According to r2SCAN meta-GGA, Zn2Si2SbP3 (space group No. 5) has a D_calc of 4.01 g/cc, a decomposition energy ΔE_d (compound minus competing phases) of 59 meV/atom and a cohesive energy (E_coh) of 3.39 eV per atom.

At the r2SCAN meta-GGA level, Sr2Ni (space group No. 12) shows a D_calc of 3.44 g/cc, a decomposition energy ΔE_d (compound minus competing phases) of 26 meV/atom, a cohesive energy (E_coh) of 2.75 eV per atom and a N(E_F) of 0.63 per eV per atom.

At the r2SCAN meta-GGA level, MgO (magnesium oxide) (space group No. 225) (non-spin-polarized) shows a D_calc of 3.60 g/cc and a cohesive energy (E_coh) of 5.25 eV per atom. Experiment gives MgO (Fm-3m) a cohesive energy of 1000 kJ/mol, or 5.182 eV per atom (enthalpy of atomization). Experiment gives MgO (periclase, Fm-3m) a density of 3.58 g/cm³ (298 K).

According to r2SCAN+rVV10, CuAu-ordered copper indium telluride has a D_calc of 6.03 g/cc, a decomposition energy ΔE_d (compound minus competing phases) of -24 meV/atom and a cohesive energy (E_coh) of 3.28 eV per atom. Experimentally, CuInTe2 (I-42d) has a cohesive energy of 2.78 eV per atom (mass spectrometry). Experimentally, CuInTe2 (chalcopyrite, I-42d) has a density of 6.1 g/cm³.

At the r2SCAN+rVV10 level, Pd2AuBi (space group No. 225) shows a D_calc of 14.28 g/cc, a decomposition energy ΔE_d (compound minus competing phases) of 18 meV/atom, a cohesive energy (E_coh) of 3.98 eV per atom and a N(E_F) of 0.33 per eV per atom.

At the r2SCANh level, La7BiInAl7O24 (space group No. 1) shows a D_calc of 6.89 g/cc and a decomposition energy ΔE_d (compound minus competing phases) of 47 meV/atom.

At the vdW-DF3-opt2 level, AlAsTe (space group No. 62) shows a D_calc of 4.64 g/cc and a decomposition energy ΔE_d (compound minus competing phases) of 63 meV/atom.

At the r2SCAN meta-GGA level, Sr16Al24O48NSe3 (space group F-43m) shows a D_calc of 3.19 g/cc.

At the PBE0 level, Ba3SrLa8F32 (space group No. 1) shows a D_calc of 5.72 g/cc and a decomposition energy ΔE_d (compound minus competing phases) of 19 meV/atom.

According to r2SCAN meta-GGA, ordered In0.25Al0.75N (space group No. 8) has a D_calc of 4.50 g/cc, a decomposition energy ΔE_d (compound minus competing phases) of 85 meV/atom and a cohesive energy (E_coh) of 5.20 eV per atom.

According to r2SCAN meta-GGA, Ti48AlC8O16 (space group No. 157) (non-spin-polarized) has a D_calc of 4.90 g/cc, a cohesive energy (E_coh) of 6.08 eV per atom and a N(E_F) of 0.615 per eV per atom.

At the r2SCAN meta-GGA level, Pt2Cu (space group P-3m1) shows a D_calc of 17.69 g/cc, a decomposition energy ΔE_d (compound minus competing phases) of 33 meV/atom, a cohesive energy (E_coh) of 5.21 eV per atom and a N(E_F) of 0.98 per eV per atom.

At the r2SCAN meta-GGA level, RbY(SeO4)2 (space group I-4) shows a D_calc of 4.71 g/cc, a decomposition energy ΔE_d (compound minus competing phases) of 111 meV/atom and a cohesive energy (E_coh) of 4.31 eV per atom.

At the r2SCAN+rVV10 level, Cs4InI5 (space group No. 166) shows a D_calc of 4.77 g/cc, a decomposition energy ΔE_d (compound minus competing phases) of 27 meV/atom and a cohesive energy (E_coh) of 2.82 eV per atom.

According to r2SCAN meta-GGA, K2Cu2Te5 (space group No. 63) has a D_calc of 5.20 g/cc, a decomposition energy ΔE_d (compound minus competing phases) of 14 meV/atom, a cohesive energy (E_coh) of 2.83 eV per atom and a N(E_F) of 0.06 per eV per atom.

At the r2SCAN+rVV10 level, BaS3 (barium trisulfide) (space group No. 113) shows a D_calc of 3.95 g/cc, a decomposition energy ΔE_d (compound minus competing phases) of -53 meV/atom and a cohesive energy (E_coh) of 4.19 eV per atom. Experimentally, it has a density of 3.94 g/cm³.

At the r2SCAN meta-GGA level, AcNi2Ge (space group No. 166) shows a D_calc of 9.06 g/cc, a decomposition energy ΔE_d (compound minus competing phases) of -6 meV/atom, a cohesive energy (E_coh) of 4.70 eV per atom and a N(E_F) of 0.60 per eV per atom.

At the r2SCAN+rVV10 level, MgZnS2 (space group I-42d) shows a D_calc of 3.06 g/cc, a decomposition energy ΔE_d (compound minus competing phases) of 42 meV/atom and a cohesive energy (E_coh) of 3.71 eV per atom.

At the r2SCAN+rVV10 level, YbNiSn (space group Pnma) shows a D_calc of 9.84 g/cc, a decomposition energy ΔE_d (compound minus competing phases) of -57 meV/atom, a cohesive energy (E_coh) of 4.16 eV per atom and a N(E_F) of 1.00 per eV per atom.

According to r2SCAN meta-GGA, Cu2SiS3 (space group Imm2) has a D_calc of 3.98 g/cc and a decomposition energy ΔE_d (compound minus competing phases) of 18 meV/atom. Experimentally, Cu2SiS3 (hexagonal (wurtzite), P63mc) has a density of 3.81 g/cm³ (experimental, not X-ray).

At the r2SCAN meta-GGA level, Lu2Hf2O7 (lutetium hafnate) (space group No. 12) shows a D_calc of 7.92 g/cc, a decomposition energy ΔE_d (compound minus competing phases) of 129 meV/atom and a cohesive energy (E_coh) of 7.47 eV per atom. Measurements on Lu2Hf2O7 (disordered fluorite, Fm-3m) find a density of 9.4 g/cm³ (approximate value).

At the r2SCAN+rVV10 level, CrO2F2 (chromyl fluoride) (space group No. 14) shows a D_calc of 3.31 g/cc, a decomposition energy ΔE_d (compound minus competing phases) of 115 meV/atom and a cohesive energy (E_coh) of 4.27 eV per atom.

At the r2SCAN meta-GGA level, Sr3Al2O6 (tristrontium aluminate) (space group No. 139) shows a D_calc of 4.83 g/cc, a decomposition energy ΔE_d (compound minus competing phases) of 43 meV/atom and a cohesive energy (E_coh) of 5.86 eV per atom.

According to r2SCAN meta-GGA, Ag2HgSiSeS3 (space group Cm) has a D_calc of 5.56 g/cc, a decomposition energy ΔE_d (compound minus competing phases) of 29 meV/atom and a cohesive energy (E_coh) of 3.17 eV per atom.

At the DFT-LDA level, Nb3Te4 (space group No. 176) shows a D_calc of 7.56 g/cc, a decomposition energy ΔE_d (compound minus competing phases) of -27 meV/atom and a N(E_F) of 0.52 per eV per atom.

At the r2SCAN meta-GGA level, Cs2NaGdCl6 (space group Fm-3m) shows a D_calc of 3.47 g/cc, a decomposition energy ΔE_d (compound minus competing phases) of -25 meV/atom and a cohesive energy (E_coh) of 3.88 eV per atom. In the lab, it shows a density of 3.52 g/cm³.

At the r2SCAN meta-GGA level, beta-Zr (space group Im-3m) (no spin) shows a D_calc of 6.61 g/cc, a cohesive energy (E_coh) of 5.56 eV per atom and a N(E_F) of 1.687 per eV per atom. In experiments on Zr (P63/mmc), the cohesive energy is 6.25 eV per atom (0 K). In experiments on Zr (β (bcc), Im-3m), the density is 6.4 g/cm³.

According to r2SCAN+rVV10, PbZnO3 (space group No. 148) has a D_calc of 8.77 g/cc, a decomposition energy ΔE_d (compound minus competing phases) of 29 meV/atom and a cohesive energy (E_coh) of 3.92 eV per atom.

At the r2SCAN meta-GGA level, Zr8TiNb7C16 (space group No. 2) shows a D_calc of 6.99 g/cc, a decomposition energy ΔE_d (compound minus competing phases) of 6 meV/atom, a cohesive energy (E_coh) of 7.64 eV per atom and a N(E_F) of 0.29 per eV per atom.

At the r2SCAN+rVV10 level, Bi3ScSe6 (space group No. 11) shows a D_calc of 6.95 g/cc, a decomposition energy ΔE_d (compound minus competing phases) of 85 meV/atom and a cohesive energy (E_coh) of 3.54 eV per atom.

According to r2SCAN meta-GGA, Nb4NiSi (space group No. 124) has a D_calc of 7.96 g/cc, a decomposition energy ΔE_d (compound minus competing phases) of 50 meV/atom, a cohesive energy (E_coh) of 6.24 eV per atom and a N(E_F) of 0.85 per eV per atom.

According to r2SCAN meta-GGA, Sc23Al40SbO96 (space group No. 21) has a D_calc of 3.92 g/cc, a decomposition energy ΔE_d (compound minus competing phases) of 36 meV/atom and a cohesive energy (E_coh) of 6.64 eV per atom.